Simulation summary

With r²SCAN, we obtain for LiAu<sub>2</sub>Sb<sub>2</sub> (I4/mmm) (2 GPa) (remark: doubtful: it relaxed to a cell whose proportions differ from the given one's by over 8%) a computed energy gap of 0.00 eV.
Calculations on a free-standing 2D crystal of Na<sub>2</sub>H<sub>6</sub>SnO<sub>6</sub> with HSE06@PBE yield a CBM depth below vacuum of 1.70 eV.